DFT results

Formula  Functional  Remark  Base-10 logarithm of the per-molecule reaction rate in s⁻¹ at 200 °C and p(co-reactant) = 100 Pa  Base-10 logarithm of the per-molecule reaction rate in s⁻¹ at 300 °C and p(co-reactant) = 100 Pa  Base-10 logarithm of the per-molecule reaction rate in s⁻¹ at 400 °C and p(co-reactant) = 100 Pa
gas-phase reaction AlEt3 + H2S → AlEt2(SH) + C2H6  transition-state theory on ωB97M(2)//PBE0-D3(BJ)  not checked against measurements; the barrier from the reactants' complex may be much higher  0.0  0.4  0.7
the gas-phase reaction RuCp(allyl)(CO) + H2 → RuCpH(CO) + propene  transition-state theory on ωB97M-V//PBE0-D3(BJ)  not checked against measurements; oxidative addition wasn't searched  -16.5  -12.8  -10.2
gas-phase reaction BH3 + NH3 → BH2(NH2) + H2  transition-state theory on ωB97M-V//PBE0-D3(BJ)  not checked against measurements; the barrier from the reactants' complex may be much higher  -0.3  0.3  0.8
gas-phase reaction Mg(EtCp)2 + NH3 → Mg(EtCp)(NH2) + EtCpH  transition-state theory on r2SCAN-D4//PBE0-D3(BJ)  not checked against measurements; the saddle lies below the separated products; the barrier from the reactants' complex may be much higher  -4.2  -3.0  -2.1